Cl substituting for Cu at the coincidence interface of Al-terminated θ-CuAl2(001) with two sheets of graphene, one solute atom per 1.08 nm², matched at 3:20 surface cells, rotated by 15°, graphene strained by 3.5% and -0.4%
functional: RPBE+D4
remark: not checked against measurements; an idealized interface, with no sites tried inside the graphene; its dispersion energy is unsure; its electronic state is unsure; the solute relaxes over 1 Å off that site
segregation energy from its most stable form, off the lattice sites beside an empty Cu site, in bulk CuAl2 (negative if bound) (most stable site): -2.81 eV

amorphous InZnO_x (In/Zn = 2/1), O atom (bonded to 3 In and 1 Zn; 3.91 Å from the defect) at an O vacancy (charge +2; the missing O was bonded to 2 In and 1 Zn; nearest metals In at 2.1 Å, Zn at 2.4 Å, In at 3.0 Å, Zn at 3.0 Å and In at 3.2 Å)
functional: HSE06 on r²SCAN geometries
remark: such values missed their lab check; a learned potential made the glass; includes a lasting rearrangement of the glass
¹⁷O quadrupole coupling C_Q (eQV_zz/h): 2.06 MHz

amorphous GaZnO_x (Ga/Zn = 5/1), Ga atom (bonded to 4 O and 1 H; to 4 O without the defect; 1.87 Å from the defect) at interstitial H (charge -1; as H on metal; nearest metals Ga at 1.7 Å, Ga at 1.9 Å, Ga at 2.7 Å, Ga at 3.3 Å and Ga at 3.4 Å)
functional: DFT-r2SCAN
remark: not checked against measurements; a learned potential made the glass; usually not the lowest form at this charge; without the cell's charged background, about 0.2 eV higher per unit of positive charge; with the core hole its sign may differ
initial-state Ga 1s core-level binding energy shift relative to the Ga average in the defect-free film: -0.04 eV
initial-state contribution to the Ga 1s binding energy shift, referenced to the same atom with no defect present: -0.09 eV

F-43m ZnTe containing 5.6×10²⁰ cm⁻³ of In_Zn defects (3.12% of Zn sites), without spin-orbit coupling, r2SCAN+rVV10 cell size and shape kept as before doping, periodically spaced neutral dopants
functional: TASK on r²SCAN geometries
remark: not checked against measurements
calculated mean height above the valence band edge of the majority-spin impurity band in the forbidden gap: 1.97 eV
calculated offset from the valence band maximum to the bottom of the majority-spin in-gap dopant band: 1.71 eV
calculated E_top − E_VBM of the majority-spin in-gap impurity band: 2.04 eV
fractional occupation of the majority-spin impurity band in the band gap: 100 %
In-projected weight of the in-gap impurity band (majority spin): 28 %
contribution from the neighbours of In to the impurity band in the band gap (majority spin): 56 %

(111) face of bare platinum, ordered monolayer of the carboxylic acid C13H23F3O2 (R-COOH → RCOO* + ½ H2, R = 12,12,12-trifluorododecyl)
functional: optB88-vdW on rev-vdW-DF2 geometries
remark: not checked against measurements; a small difference, which magnifies errors
reaction energy per additional molecule as coverage goes from 3.75 to 4.28 nm⁻² (negative if favourable): -1.6 eV
reaction energy per additional molecule as coverage goes from 4.28 to 5.00 nm⁻² (negative if favourable): -1.5 eV

Al1 Os1 [Pm-3m], Sc diffusing by the vacancy mechanism, replacing aluminum, with an aluminum-site vacancy as its partner
functional: PBEsol on r²SCAN geometries
remark: not checked against measurements; in the lowest pair an atom of Os has filled the Al vacancy and left its own site empty
binding energy of the solute–vacancy pair (positive values mean binding): 0.22 eV

reaction Ni(Cp)* → Ni* + (Cp)* on Al-terminated NiAl(100)
functional: rev-vdW-DF2
remark: this method missed its lab check; a much lower path may exist; the saddle is mainly another motion than the bond's breaking
reaction barrier measured from the adsorbed reactant: 1.02 eV

Al1 N1, pair made of Ca at the Al position and Zn at the Al position (Ca_{Al}–Zn_{Al}), minimum-energy configuration at every charge state
functional: DFT-HSE06
remark: the spin is unsure; not checked against measurements
minimum principal component of the elastic dipole tensor, charge state +1, Fermi level at the valence band maximum (positive for expansion): 19.0 eV
intermediate principal double-force moment of the defect (elastic dipole, positive = expansive), charge +1, Fermi level at the top of the valence band: 20.4 eV
P_max(q = +1, E_F = E_VBM), largest eigenvalue of the elastic dipole tensor (positive = expansion): 23.4 eV

wurtzite GaN [P63mc], As on N's site next to Fe on Ga's site, charge 0, spin 5/2, about C3v symmetry, nucleus: As with 3 Ga at 2.27 Å and 1 Fe at 2.30 Å, part of the defect, 2.3 Å from the atom with the most spin
functional: r²SCAN on HSE06 geometries
remark: the isotropic part lacks core polarization; in a test radical the isotropic part was over 25% off the all-electron value
⁷⁵As isotropic hfcc: 74.6 MHz
b(⁷⁵As) (anisotropic hf term, A∥ = a + 2b): 9.51 MHz

bare Cu(111) slab, one impact of a neutral 5 eV O atom, 0 K slab, normal-incidence trajectory whose line lies 0.71 Å and 1.90 Å from two Cu atoms at the top, taken at the projectile's force maximum
functional: r²SCAN+rVV10 on r²SCAN geometries
remark: not checked against measurements; one trajectory, not a mean
potential energy U, with U = 0 for the slab at rest and the projectile infinitely far away: 1.01 eV

reaction H2* → 2 H* on Ni/Si-terminated NiSi(111) precovered with 1.9 (EtCp) per nm², surface cell area 1.54 nm²
functional: optB88-vdW//rev-vdW-DF2
remark: not checked against measurements
reaction energy for separately adsorbed reactants and products: -1.12 eV

(110)-oriented Si surface capped with H atoms, reaction Si(SiH3)4(g) + H* → Si(SiH3)3* + SiH4(g) (exchange with a surface group; the two bonds swap partners) at a surface Si atom, 1.25 nm² supercell
functional: HSE06-D3(BJ)//r²SCAN+rVV10
remark: its k-points omit Γ, so the gap may be too wide
calculated E_gap (thin slab, incl. surface states, before reaction): 2.51 eV
highest occupied level of the slab relative to the vacuum level before the reaction: -5.54 eV
vacuum-referenced LUMO level of the slab prior to the reaction: -3.03 eV
calculated thin-slab band gap with surface states for the product surface after any gaseous product has desorbed: 2.49 eV
energy of the slab's highest occupied state with respect to vacuum after reaction and desorption of any gaseous byproduct: -5.73 eV
post-reaction slab LUMO (vs. vacuum, any volatile product removed): -3.23 eV

Hf1 N1 [Fm-3m], In at the Hf position (In_{Hf}), chemical potentials bounded by the elemental phases or spontaneous vacancy formation, competing compounds not considered
functional: DFT-r2SCAN
remark: not checked against measurements
heat of solution of bulk indium at the Hf-rich limit: 4.65 eV
heat of solution of bulk indium at the N-rich limit: 3.77 eV

clean (001) surface of anatase TiO2 with 10.9 O nm⁻² exchanged for F at a ratio of 2 F per O, 1.28 nm² surface cell
functional: r²SCAN+rVV10
remark: a rebuilt layer, which a real surface needn't reach; the starting surface has a lower form
average Bader charge on added F atoms coordinated to 1 Ti: -0.57 e
mean length of the F-Ti bonds formed by added F with Ti coordination number 1: 1.741 Å

titanium on the gallium site near the interface of a-HfO2 on a-InGa3Zn2O8, z = 0.5 Å into a-InGa3Zn2O8 (z = 0 at interface 2), bonding neighbors: 4 O
functional: DFT-HSE06
remark: one site in one model; this method missed its lab check
47Ti isotropic hyperfine interaction at the main spin-bearing atom, charge state 0: 32.4 MHz

Ga1 Sb1 [F-43m], uniaxial deformation normal to the (110) planes, Poisson effect suppressed
functional: HSE06 on r²SCAN geometries
remark: on a coarse k-mesh that may miss the band edges
band-gap energy at the highest point of the r2SCAN stress–strain curve: 0.00 eV

dimerized Si0.5Ge0.5(100)-(2×1) with all dimer atoms singly capped by chlorine, etch step (*GeCl)(*Si)2SiCl + HCl(g) → (*GeCl)(*Si)SiCl2 + *SiH (HCl breaking the Si-Si back bond), initial d(Si–Cl) = 2.05 Å, d(Si–Si) = 2.34 and 2.36 Å, d(Si–Ge) = 2.47 Å at the reacting Si, 2.36 Å bond cleaved, 1.22 nm² supercell
functional: HSE06-D3(BJ)//r²SCAN+rVV10
remark: r2SCAN+rVV10 missed its lab check on barriers; one random arrangement of the alloy
E_act (adsorbed reactants → TS): 1.71 eV
energy of the transition state with respect to the infinitely separated reactants: 1.54 eV
reverse activation energy: 1.53 eV
overall barrier height (largest energy of any state relative to any preceding state): 1.71 eV

near-interface Ge vacancy, SiO2 on relaxed (001) Si0.25Ge0.75, 3.3 Å within the Si0.25Ge0.75 at interface 2, 3×Ge + 1×Si bonds at the site, E_F = VBM(Si0.25Ge0.75), referenced to Ge
functional: HISS
remark: one site in one model; the defect moves or rebonds away from this site; its rebonding leaves an atom further out short of a bond; not converged with the cell's size; not checked against measurements
formation energy for a defect charge of -4: 7.37 eV

β-Ga2O3 [C2/m], Si on Ga's site next to Zn on Ga's site, charge +1, spin 1/2, on the Ga site with 4 O at a mean 1.84 Å and the Ga site with 4 O at a mean 1.84 Å, about C1 symmetry, nucleus: Ga with 4 O at 1.82 to 1.87 Å, 3.26 Å from the atom with the most spin
functional: r²SCAN on HSE06 geometries
remark: the sign means little, as η is near 1
C_Q(⁶⁹Ga): 19.0 MHz

β-Si3N4(0001) surface with 6.0 OH and 6.0 NH groups per nm², Al atom (bonded to 3 C, and to O of the surface) of intact adsorbed AlEt3, surface coverage 0.67 nm⁻²
functional: r²SCAN ΔSCF on r²SCAN+rVV10 geometries
remark: not checked against measurements; the surface is metastable, as it has a lower form
shift in Al 2p3/2 binding energy from that of Al bonded to 3 C in triethylaluminium vapour: -1.40 eV
initial-state part of the Al 2p3/2 shift (relative to Al bonded to 3 C in gaseous AlEt3): -0.37 eV
final-state (screening) part of the Al 2p3/2 shift (relative to Al bonded to 3 C in gaseous AlEt3): -1.03 eV

pristine monoclinic HfO2(-111), F atom (bonded to Hf of the surface) of reacted SiMe3F (split into C3H9Si (on O) and F (on Hf)), surface coverage 0.76 nm⁻²
functional: r²SCAN+rVV10
remark: other products may be lower
adsorbate–substrate bond distance d(F–Hf): 2.02 Å
Δz above the uppermost heavy atom of the adsorbate-free surface: 0.4 Å

the gas-phase oxidative addition Rh(acac)(cod) + CH3CH2I → Rh(C2H5)(acac)(cod)I, acac: acetylacetonate, cod: 1,5-cyclooctadiene
functional: r²SCAN-D4//ωB97X-D3(BJ)
remark: the same calculation in ωB97M-V missed its lab check on activation energies; backside and radical paths weren't searched
enthalpic barrier at 298 K from infinitely separated reactants along the singlet reaction path: 108.2 kJ mol⁻¹

amorphous In-Ga-Zn oxide (In:Ga:Zn = 2:3:1), O atom (bonded to 1 In and 3 Ga; to 1 In and 2 Ga without the defect; 3.67 Å from the defect) at an O vacancy holding one H (charge -1; as H on metal; the missing O was bonded to 1 In, 2 Ga and 1 Zn; nearest metals Ga at 1.6 Å, Ga at 1.8 Å, Zn at 2.5 Å, In at 2.8 Å and Ga at 3.3 Å)
functional: DFT-r2SCAN
remark: not checked against measurements; a learned potential made the glass; metals trap two of the electrons, and in HSE06 such forms are almost never as stable as charge +1; without the cell's charged background, about 0.2 eV higher per unit of positive charge; with the core hole its sign may differ
initial-state O 1s core-level binding energy shift relative to the O average in the defect-free film: 0.48 eV
initial-state contribution to the O 1s binding energy shift, referenced to the same atom with no defect present: 0.73 eV

atomic H adsorbed on Si-terminated IrSi(011) (axes b < a < c) precovered with 5.7 F per nm², 1.57 nm² cell
functional: rev-vdW-DF2
remark: this method missed its lab check on clean surfaces; the surface itself rearranges; an adsorbed state may be short-lived; the layer has a lower arrangement that the search missed
reaction energy of formation from gaseous H2: -0.69 eV
ΔΔE_ads vs. clean surface (positive = weaker binding): -0.32 eV

Al1 Ru1 [Pm-3m], I in an interstitial position (I_{i}), lowest-energy site, I referenced to gas-phase I2
functional: RPBE on rescaled r²SCAN geometries
remark: not checked against measurements; the lowest interstitial has a host atom off its site, which may take a high barrier to reach; the small cell strains the interstitial, raising its energy
heat of solution without zero-point correction: 8.29 eV
impurity solution energy after r2SCAN zero-point correction: 8.32 eV

2×1-reconstructed (100) face of germanium with each row consisting of identically oriented SH–Ge–Ge–H dimers, band of the Ge-S stretch of SH bonded to Ge (2 modes per cell) at the reacting site before the step S-H* + MoO2Cl2 → S-MoO2Cl* + HCl, cell area 1.3 nm²
functional: r²SCAN+rVV10
harmonic freq. (intensity-weighted avg.): 381 cm⁻¹
harmonic frequency ω of the deuterated analog (D for H): 375 cm⁻¹

Hf0.75Zr0.25O2:Ca (Pca2₁, 3.12% cation-site substitution, 1.56% of O sites vacant for charge balance), at zero stress, single quasirandom Hf23Zr8CaO63 supercell without domain walls, tensor axes: 1 long axis, 3 along P (P = 0 in fluorite)
functional: DFT-HSE06
remark: not checked against measurements
stress-form piezoelectric constant (e33): -1.17 C/m²
stress-form piezoelectric constant (e31): -1.61 C/m²
stress-form piezoelectric constant (e32): -1.45 C/m²
stress-form piezoelectric constant (e15): -0.27 C/m²
stress-form piezoelectric constant (e24): 0.52 C/m²

gaseous Au(C2H4), name: (ethylene)gold
functional: binary-encounter-Bethe (BEB) theory on G0W0 levels//ωB97X-D3(BJ)
remark: not checked against measurements
electron-impact TICS at 8 eV: 0.235 Å²
electron-impact TICS at 10 eV: 0.670 Å²
electron-impact TICS at 12 eV: 1.69 Å²
electron-impact TICS at 15 eV: 3.47 Å²
electron-impact TICS at 20 eV: 6.29 Å²
electron-impact TICS at 30 eV: 10.0 Å²

organosilicate glass (SiCOH) with one methyl group to three Si (modelled as Si30C10O55H30), reaction Si-O + HBr → Si-Br + H-O of one molecule with one Si-O bond, mean over 3 typical bonds
functional: r²SCAN on r²SCAN+rVV10 geometries
remark: the same calculation in r2SCAN+rVV10 missed its lab check on reaction energies; the glass is a bond-switching model; at some sites the attacked bond doesn't fully break
reaction energy ΔE referenced to the isolated molecule and the bare glass, negative if favorable: 1.49 eV

In-Ga-Zn oxide (amorphous, 5:1:3 metal atomic ratio), nearest metal to an H on metal at interstitial H (charge -1)
functional: HSE06 ΔSCF on r²SCAN geometries
remark: not checked against measurements; a learned potential made the glass; without the cell's charged background, about 0.2 eV higher per unit of positive charge; some sites include a lasting rearrangement of the glass; most sites probably have a lower form
average In 3d binding energy shift for 13 sites occupied by In, with respect to the In average in the defect-free film: -0.24 eV
minimum In 3d core-level shift (CLS) across 13 In sites, referenced to the mean In binding energy in the defect-free film: -0.53 eV
In 3d core-level binding energy shift relative to the In average in the defect-free film (maximum over 13 sites where the atom is In): 0.08 eV
In 3d core-level binding energy shift relative to the In average in the defect-free film, averaged over the 3 sites bonded to 4 O and 1 H: -0.31 eV
In 3d core-level binding energy shift relative to the In average in the defect-free film, averaged over the 8 sites bonded to 5 O and 1 H: -0.19 eV
average Zn 2p binding energy shift for 11 sites occupied by Zn, with respect to the Zn average in the defect-free film: -0.07 eV

B diffusion along the symmetric tilt grain boundary of hcp Ru with boundary plane (10-11) and tilt axis [1-210]
functional: RPBE
remark: the same calculation in r2SCAN missed its lab check
interstitial B migration energy along [1-210]: 1.07 eV
interstitial B migration energy along [10-1-2]: 1.98 eV

layer of (100)-oriented o-Hf0.5Zr0.5O2 with an amorphous SiO2 underlayer, Zr atom (bonded to 6 O at 2.07 to 2.28 Å; 2.2 Å from the defect's centre; 4.0 Å into the orthorhombic Hf0.5Zr0.5O2 from the interface) at an O vacancy (charge +1; spin moment 1 μB; 4.5 Å into the orthorhombic Hf0.5Zr0.5O2 from the interface) in a stack
functional: DFT-HSE06
remark: one small model of the interface; the alloy is an ordered stand-in
IAO atomic charge of zirconium in the electronic ground state: 1.42 e